Simulation summary

- Sr4Hf3O10 [I4/mmm]: r²SCAN direction-averaged hole mass m_h (harmonic mean) 1.367 m0
- Li2MgZrSeS3 [Pm]: vdW-DF-cx direction-averaged hole mass m_h (harmonic mean) 0.696 m0
- LuSiO [No. 166], +2.25% shear deformation between [11-20] and [1-100]: r2SCAN-L direction-averaged hole mass m_h (harmonic mean) 0.608 m0
- cyclohexasulfur (S), (0001) biaxial strain, ε_∥ = +2.25%, ε_⊥ = 0: rev-vdW-DF2 direction-averaged hole mass m_h (harmonic mean) 2.256 m0, E_strain 1.728 meV atom⁻¹, mean biaxial stress (tension positive) 0.820 GPa
- Ba3HfMn2O9 [No. 164], +3% shear deformation between [0001] and [11-20]: GGA-PBEsol (remark: doubtful) direction-averaged hole mass m_h (harmonic mean) 2.524 m0
- ScCa2TaO6 [No. 225], at the lattice parameters of ScPb2TaO6: GGA-PBEsol (remark: doubtful) direction-averaged hole mass m_h (harmonic mean) 1.293 m0
- Be2Mg3Se2Te3 [No. 160], at the lattice parameters of Be2Cd3Se2Te3: SCAN direction-averaged hole mass m_h (harmonic mean) 0.496 m0
- NbVO5 [P4/nmm], -1% uniaxial strain along [001]: GGA-PBEsol direction-averaged hole mass m_h (harmonic mean) 2.010 m0
- AlS [No. 194]: AK13 direction-averaged hole mass m_h (harmonic mean) 1.008 m0
- CdClI [C2/m]: r2SCAN+rVV10 direction-averaged hole mass m_h (harmonic mean) 0.857 m0
- C12H16HgN2S8 [No. 12]: r2SCAN+D3(BJ) (remark: doubtful) direction-averaged hole mass m_h (harmonic mean) 2.470 m0
- C20H16Br2 [P-1]: r2SCAN+D4 direction-averaged hole mass m_h (harmonic mean) 4.944 m0
- LiSeO2F [No. 11]: r²SCAN direction-averaged hole mass m_h (harmonic mean) 3.316 m0
- Na5CuO2Te [No. 123], +2.4% shear deformation between [100] and [001]: GGA-PBEsol direction-averaged hole mass m_h (harmonic mean) 1.177 m0, E_strain 0.390 meV atom⁻¹, τ 0.257 GPa
- C14H9I [No. 62]: vdW-DF2 direction-averaged hole mass m_h (harmonic mean) 3.256 m0
- RbMg3CdP3 [No. 25]: GGA-PBEsol (remark: doubtful) direction-averaged hole mass m_h (harmonic mean) 0.862 m0
- Hf2Zr2S5Se3 [No. 6], +1.5% shear deformation between [100] and [010]: rev-vdW-DF2 direction-averaged hole mass m_h (harmonic mean) 0.259 m0, E_strain 0.842 meV atom⁻¹, τ 0.771 GPa
- C4H5NO4S [No. 2]: HSE06+D3(BJ) (remark: doubtful) direction-averaged hole mass m_h (harmonic mean) 7.627 m0
- NaSrHfNbO6 [No. 216]: GGA-PBEsol (remark: doubtful) direction-averaged hole mass m_h (harmonic mean) 1.444 m0
- Sr2Ta2O7 [No. 36], (001) biaxial strain, ε = +1%: GGA-PBEsol (remark: doubtful) direction-averaged hole mass m_h (harmonic mean) 1.789 m0
- scheelite-type BaWO4 [No. 88], +6.75% shear deformation between [001] and [110]: r²SCAN (remark: doubtful) direction-averaged hole mass m_h (harmonic mean) 3.080 m0
- LuCuO3 [No. 57], +1.5% shear deformation between [010] and [001]: r²SCAN direction-averaged hole mass m_h (harmonic mean) 1.143 m0, median energy of optical transitions 2.826 eV, E_strain 0.538 meV atom⁻¹, τ 0.979 GPa
- CsKNaYCl6 [No. 216]: DFT-LDA (remark: doubtful) direction-averaged hole mass m_h (harmonic mean) 1.521 m0
- Ba4PTe2Br [No. 139]: r²SCAN direction-averaged hole mass m_h (harmonic mean) 0.631 m0, Hill shear modulus 16.92 GPa, E_VRH 42.64 GPa, elastic tensor component C11 72.95 GPa, elastic tensor component C12 10.54 GPa